{"formula": "monoclinic Tl2HSBr", "sg": "P21/m", "xc": "r2SCAN+rVV10+SOC", "remark": "doubtful: it includes the strain energy of another functional's geometry", "ΔH_f [eV/atom]": -0.57}